Zr$_2$Be$_3$O$_7$(101) surface (P-42$_1$m) | DFT-r2SCAN | IP 6.55 eV
VYO$_4$(010) surface (Cmc2$_1$) | DFT-r2SCAN | IP 8.54 eV
C$_{26}$H$_{26}$O$_2$N$_{10}$S$_{14}$(001) surface (P-1) | r2SCAN+rVV10 | IP 6.20 eV
Ru2OBr2Cl4 (C2/m), (001) surface | r2SCAN+rVV10 | IP 7.15 eV